DFT results

Compound, Symmetry, Theory, Result
Gd2 Sb4 Zn1, P-4m2, r2SCAN+rVV10, "sizes of spin moments (with spin-orbit coupling, Gd) 7.08 μB"
C15 NpFe2, -, r²SCAN, "sizes of spin moments (with spin-orbit coupling, Np) 3.70 μB; sizes of spin moments (with spin-orbit coupling, Fe) 2.48 μB; net spin moment (with spin-orbit coupling) 0.22 μB per formula unit"
Co1 Cr1 Te2, P21/c, r2SCAN+rVV10, "sizes of spin moments (with spin-orbit coupling, Co) 1.88 μB; sizes of spin moments (with spin-orbit coupling, Cr) 3.34 μB; sizes of spin moments (with spin-orbit coupling, Te) 0.16 μB"
Au1 Cl6 In1 Rb1, C2, r2SCAN+rVV10, "sizes of spin moments (with spin-orbit coupling, Au) 0.45 μB"